Calculated properties

Compound & Symmetry & Case & Functional & Remark & Result \\
\hline
CaMg6Y & P-6m2 & - & AM05 & - & density of electronic states g(E) within roughly 0.4 eV on either side of the Fermi level 0.712 states/eV per atom \\
Ba2CuO3 & Immm & - & TASK & - & density of electronic states g(E) within roughly 0.4 eV on either side of the Fermi level 0.121 states/eV per atom \\
Ni2Ge & P63/mmc & Ga substituting for Ni (11-fold site), 1 in 24 & r2SCAN & - & density of electronic states g(E) within roughly 0.4 eV on either side of the Fermi level 0.524 states/eV per atom \\
TiMoVO6 & P42nm & - & r2SCAN & - & density of electronic states g(E) within roughly 0.4 eV on either side of the Fermi level 0.395 states/eV per atom \\
CdPbS2 & P4/mmm & - & r2SCAN & - & density of electronic states g(E) within roughly 0.4 eV on either side of the Fermi level 0.110 states/eV per atom \\
CaCoNiSi2 & I-4m2 & - & PBEsol & - & density of electronic states g(E) within roughly 0.4 eV on either side of the Fermi level 0.649 states/eV per atom \\
ZrNbV2Ge2 & P4mm & Cr substituting for Nb (Cr_Nb), 1 of 4 replaced & mBEEF & - & density of electronic states g(E) within roughly 0.4 eV on either side of the Fermi level 0.512 states/eV per atom; near-EF spin polarization 6.92 %; M_tot per cell 2.645 μ_B; largest local spin magnetic moment μ_spin 3.404 μ_B \\
ZrTa3W8 & P3m1 & - & HSE06 & - & density of electronic states g(E) within roughly 0.4 eV on either side of the Fermi level 0.474 states/eV per atom; excess enthalpy over a mechanical mixture of P63/mmc TaW2 and P63/mmc ZrW2 -7.323 meV per atom \\
Sc4IrAl3 & Pmmm & neutral Sc antisite on the Ir site (Sc_Ir), 32-atom host supercell & r2SCAN+SOC & - & density of electronic states g(E) within roughly 0.4 eV on either side of the Fermi level 0.560 states/eV per atom \\
PtBi2Se & R-3m & Cl substituting for Se (Cl_Se), 1 of 7 replaced & LDA & - & density of electronic states g(E) within roughly 0.4 eV on either side of the Fermi level 0.494 states/eV per atom \\
L12 MnNi3 & Pm-3m & Li substituting for Mn, 1 in 8 & PBEsol & - & density of electronic states g(E) within roughly 0.4 eV on either side of the Fermi level 1.193 states/eV per atom; near-EF spin polarization 14.78 %; M_tot per cell 31.93 μ_B; largest local spin magnetic moment μ_spin 3.018 μ_B \\
Y5Pt2Ag & I4/mcm & - & optB88-vdW & - & density of electronic states g(E) within roughly 0.4 eV on either side of the Fermi level 1.071 states/eV per atom \\
MgYRh & P31m & - & r2SCAN-L & - & density of electronic states g(E) within roughly 0.4 eV on either side of the Fermi level 0.557 states/eV per atom \\
SrPtGa3 & I4mm & Zn substituting for Pt (Zn_Pt), 1 of 5 replaced & SG4 & - & density of electronic states g(E) within roughly 0.4 eV on either side of the Fermi level 0.412 states/eV per atom \\
Ti5Nb3C2N6 & Pm & neutral Nb vacancy (next to 1 C and 5 N), 32-atom cell & r2SCAN+SOC & - & density of electronic states g(E) within roughly 0.4 eV on either side of the Fermi level 0.356 states/eV per atom \\
HfAuIn & P-6m2 & Cu substituting for Au, 1 in 12 & r2SCAN & doubtful & density of electronic states g(E) within roughly 0.4 eV on either side of the Fermi level 0.448 states/eV per atom \\